First-principles data

N + Na system (two neutral atoms in free space), lowest electronic state found, relative to the separated-atom limit by scalar-relativistic Hartree-Fock (remark: not checked against measurements) → interaction energy at a separation of 0.3 Å 848.5 eV, interaction energy at a separation of 0.35 Å 594.8 eV, interaction energy at a separation of 0.4 Å 423.3 eV, interaction energy at a separation of 0.45 Å 305.8 eV, interaction energy at a separation of 0.5 Å 224.3 eV, interaction energy at a separation of 0.6 Å 125.7 eV
NaCl-type Ga0.75Sc0.25N with In substituting 16.7% of the cations, fully relaxed, single Ga28Sc12In8N48 SQS by DFT-r2SCAN (remark: the same calculation in r2SCAN+rVV10 missed its lab check) → relative energy (wurtzite phase = 0) 473.9 meV per formula unit
Ta(NH3)F/ε-TaN(10-11) (N-terminated surface) by RPBE//rev-vdW-DF2 (remark: the same calculation in rev-vdW-DF2 missed its lab check) → formation energy ΔEf with respect to solid tantalum and gaseous HF, NH3 and H2 -2.03 eV
gas-phase reaction ZnH(NMe2) → ZnH + NMe2 by ωB97M(2)//PBE0-D3(BJ) (remark: not checked against measurements) → bond strength as the dissociation enthalpy at T = 298 K 301.7 kJ mol⁻¹
an extra Ir atom in amorphous Ru50Ti50, relaxed from the largest voids, mean over sites by DFT-r2SCAN (remark: a learned potential made the glass) → net atomic charge of Ir at its resting site from Bader analysis -1.49 e, Bader volume of Ir at rest 20.9 Å^3, magnetic moment of Ir at rest (not at a saddle point) 0.0 μB, separation of the iridium atom from its closest neighbor in the relaxed state 2.44 Å
CHC* + O* → C2* + OH* on Ni(111) by optB88-vdW//rev-vdW-DF2 (remark: the same calculation in rev-vdW-DF2 missed its lab check) → Ea relative to separately adsorbed reactants 1.62 eV
Si-H-terminated α-cristobalite SiO2(101) (4.9 groups/nm²), reaction Si-H* + MoOCl4 → Si-(MoOCl4·H)*, supercell area of 1.63 nm² by r2SCAN+rVV10 → H–Mo bond length of the newly formed bond in the product 1.65 Å, O–Si bond length of the newly formed bond in the product 1.66 Å
Cu2O(100) with 5.6 bridging OH per nm² (a model of copper's native oxide), reaction O-[C3H9Si]* + MoCl5 → O-MoCl4* + [C3H9Si]Cl at a full inhibitor layer of (dimethylamino)trimethylsilane (bound by SiMe3(NMe2) + H* → SiC3H9* + C2H7N; 2.8 per nm²), 1.43 nm² cell by r2SCAN+rVV10 (remark: not checked against measurements; an unconfirmed saddle) → apparent activation energy relative to the separated reactants 1.30 eV
amorphous In-Zn-O with In:Zn = 1:2, In atom (neighbours O at 2.11, 2.14, 2.16, 2.20, 2.22 and 2.28 Å; nearest metal Zn at 2.92 Å; 2.82 Å from the defect) at interstitial H (charge 0; as H on metal; nearest metals Zn at 1.7 Å, In at 2.0 Å, Zn at 2.3 Å, In at 2.8 Å and In at 2.9 Å) by DFT-r2SCAN (remark: a learned potential made the glass; the structure isn't a minimum in HSE06; this method's Ga and In couplings were 30 to 70% too small in two measured radicals; the isotropic part lacks core polarization; this form is never the stable one in HSE06) → isotropic hyperfine parameter a for In-115 -40.4 MHz, smallest-magnitude principal value of the ¹¹⁵In hyperfine tensor -40.0 MHz, ¹¹⁵In hyperfine coupling tensor principal component (intermediate in magnitude) -40.3 MHz, A_max(¹¹⁵In) (hyperfine principal value of largest magnitude) -41.1 MHz
underdense amorphous InGaZnO4 of density 5.24 g/cm³, O atom (bonded to 1 In and 2 Ga; 3.63 Å from the defect) at interstitial H (charge -1; as a hydroxyl; nearest metals Ga at 2.5 Å, In at 2.6 Å, Zn at 2.8 Å, In at 3.0 Å and In at 3.1 Å) by LAK on r2SCAN geometries (remark: such values missed their lab check; a learned potential made the glass; metals trap two of the electrons, and in HSE06 such forms are almost never as stable as charge +1) → oxygen-17 quadrupolar coupling C_Q 4.92 MHz
gas-phase dissociative electron attachment e⁻ + Mo(acac)2 → Mo(acac) + acac⁻, acac: acetylacetonato by r2SCAN-D4//ωB97X-D3(BJ) (remark: not checked against measurements; a ground state's spin is unsure) → thermochemical threshold Eth(0 K) 2.72 eV
pseudomorphic Co film on Ir(110) by DFT-PBEsol (remark: the same calculation in r2SCAN+rVV10 missed its lab check on wetting) → formation energy per atom of monolayer 1 relative to the unstrained bulk metal (negative = wetting) -0.28 eV, energy cost per atom of growing monolayer 2 from strain-free bulk metal 0.37 eV, difference in surface energy between the 1 ML-covered and clean substrate, film atoms referenced to the bulk metal -0.43 J m⁻², binding energy per atom of the first monolayer relative to free atoms (positive = bound) 6.10 eV, subsurface burial energy of the first monolayer, per atom (negative if burial is favored) 0.52 eV
free-standing (010) slab of polar orthorhombic (Pca21) HfO2 with 6 cation layers, top and bottom surfaces each with 1 NH replacing oxygen per 26 Å² cell, polar direction c by r2SCAN+rVV10 (remark: not checked against measurements) → separation of cation layers 1 and 2 (layer 1 outermost, mean of the two faces) 2.530 Å, separation of cation layers 2 and 3 (layer 1 outermost, mean of the two faces) 2.678 Å, separation of cation layers 3 and 4 (layer 1 outermost, mean of the two faces) 2.331 Å
Pca2_1 ZrO2:Ge (6.25% of cation sites) with the dopants placed in successive adjacent cation planes perpendicular to the polar phase's c axis, variable-cell relaxation to zero stress, Zr30Ge2O64 supercell by r2SCAN+rVV10 → density 5.982 g/cc, effective IR-active phonon frequency 277 1/cm
H adsorbed on the Ni/Si-terminated NiSi(111) surface with 13.0 preadsorbed Si atoms per nm², A = 1.54 nm² by r2SCAN+rVV10//rev-vdW-DF2 (remark: the same calculation in rev-vdW-DF2 missed its lab check on clean surfaces; the search may have missed a lower arrangement of the layer; the clean surface's cell may differ in width) → weakening of adsorption relative to the clean surface (positive if weaker) 0.05 eV
an O vacancy near the interface of HfO2/SiO2 on Si(110), 4.8 Å into the amorphous HfO2 from interface 2, the first interface of SiO2 with HfO2, at a site bonded to 3 Hf by DFT-HSE06 (remark: one site in one model) → spin-only total magnetic moment of the supercell, charge state +2 0.00 μB, smallest Hf-Hf interatomic distance across the vacant site (charge state +2) 3.59 Å
one Y atom on free-standing graphene with a N-substituted C monovacancy (3 N atoms replacing the rim atoms) by RPBE on r2SCAN+rVV10 geometries (remark: the same calculation in r2SCAN+rVV10 missed its lab check; the highest hop lies on one face, not in the crossing) → energy of the transition state for crossing the sheet, with the free atom as zero -2.32 eV, relative energy of the pass-through transition state (zero: adatom on pristine sheet) -1.37 eV
amorphous La2O3 on amorphous SiO2, Si atom (bonded to 4 O at 1.62 to 1.63 Å; 5.8 Å into the amorphous SiO2 from the interface) in a stack by r2SCAN ΔSCF on HSE06 geometries (remark: atoms' shifts narrowly missed their lab check; one small model of the interface; the frozen core made Si's shifts 12% too large in test molecules) → EB − ⟨EB⟩ for Si 2p (average taken inside the amorphous SiO2) -0.13 eV
TaF5/Mo(110), clean surface, 0.89 intact molecules per nm² by r2SCAN+rVV10 (remark: this method missed its lab check; partly dissociated, with a bond stretched by over 18%; counts from the monomer, though the vapour can be largely dimers) → adsorption energy (negative if bound) -2.21 eV
Ge–Si bond-breaking step in the wet etching of SiGe (modeled by the GeH2(SiH3)-SiH3 cluster) by aqueous HF with acetic acid, reactants plus 3 explicit H2O, preformed etchant complex conc. 1 M, direct non-adduct route by ωB97M-V/C-PCM//B3LYP-D4 (remark: this method missed its lab check) → reactant-complex free energy at 25 °C, referenced to the free reactants 36.9 kJ mol⁻¹, Gibbs energy of activation Δ‡G with respect to the separate reactants (Ge-F forms as Ge-Si breaks, transfer of 4 H, T = 25 °C) 181.1 kJ mol⁻¹, G(product complex) − G(separated reactants) at 25 °C 24.4 kJ mol⁻¹
amorphous indium gallium zinc oxide with an atomic ratio of In:Ga:Zn = 5:1:3, O atom (bonded to 4 In at 2.10 to 2.36 Å), quenched, defect-free, sample ID 3 by HSE06 on r2SCAN geometries (remark: such values missed their lab check; a learned potential made the glass) → oxygen-17 quadrupolar coupling C_Q 2.95 MHz
amorphous In-Ga-Zn oxide (In:Ga:Zn = 2:2:1), O atom (bonded to 1 In and 2 Ga; 2.81 Å from the defect) at interstitial H (charge -1; as H on metal; nearest metals In at 1.9 Å, In at 2.0 Å, Ga at 2.6 Å, Ga at 3.1 Å and In at 3.1 Å) by DFT-r2SCAN (remark: such values missed their lab check; a learned potential made the glass; usually not the lowest form at this charge; the sign means little, as η is near 1) → oxygen-17 quadrupolar coupling C_Q -4.66 MHz, quadrupole asymmetry parameter η 0.96
germanium (Fd-3m, cubic), substitutional Sn on the Ge site at a perfect screw dislocation, Burgers vector 1/2⟨110⟩, line along ⟨110⟩, core structure: glide set, reconstructed with a double period, one defect per 16.1 Å of line by HSE06 on r2SCAN geometries (remark: not checked against measurements; an electronic state is unsure) → stable q (core site, EF 48% of the way from VBM to CBM) 0.00 e, equilibrium charge state q in the bulk for EF = E_VBM + 48% of Eg 0.00 e
Ag(111) bearing 0.9 terrace Cl per nm², etch step *AgCl + *Cl → AgCl2(g) (the Ag is an adatom, and takes Cl from the terrace), cell area 1.15 nm² by transition-state theory on RPBE//r2SCAN+rVV10 (remark: not checked against measurements; the products lie above the transition state; the saddle may be that of another motion) → base-10 logarithm of the rate constant over the barrier, in s⁻¹, at 25 °C 11.6, base-10 logarithm of the rate constant over the barrier, in s⁻¹, at 250 °C 12.0, base-10 logarithm of the rate constant over the barrier, in s⁻¹, at 600 °C 12.2